Simulation summary

formula & system & theory & remark & thermodynamic transition level ε(+2/+1) relative to the valence band maximum of amorphous InGaZnO4 [eV] \\
\hline
an O vacancy with added NH near the interface of amorphous SiO2 on amorphous InGaZnO4 (model 2) & 6.6 Å into the amorphous InGaZnO4 from interface 1 & TASK & one site in one model; one charge is only metastable; the glass itself may hold the carrier; the passivant doesn't stay bonded at the defect; the same calculation in HSE06 missed its lab check & -0.40 \\